Measurements on unstrained GaInO3 (β-Ga2O3 type, C2/m) find a band gap of 3.3 eV (approximate). When GaInO<sub>3</sub> [R-3] (ε_[0001] = +0.8%, uniaxial) is calculated with HSE06+D3(BJ), the calculated bandgap is 3.4 eV.

When AgCuO [Cmme] is calculated with GGA-PBEsol, the lowest zone-centre optic mode frequency (negative when imaginary) is 33.67 1/cm.

We ran GGA-PBEsol on F<sub>3</sub>Hg<sub>3</sub>N [Pm-3m] and found that its ΔE<sub>f</sub> is -0.5 eV per atom.

We ran LDA on AlCu<sub>4</sub>In<sub>3</sub>O<sub>8</sub> [P2/m] (ε_[001] = +1%, uniaxial) and found that its conduction-band effective mass is 0.47 mₑ.